First-principles data

MgZr5In3 (space group No. 193) | r2SCAN | plasma frequency: 3.21 eV | root mean square (RMS) electron velocity on the Fermi surface: 3.50 ×10⁵ m/s | ρλ: 17.4 ×10⁻¹⁶ Ω m² | lowest plasma frequency ωp: 1.98 eV | Drude plasma energy (maximum over directions): 4.81 eV | product of resistivity and electron mean free path along the most favourable axis: 7.93 ×10⁻¹⁶ Ω m²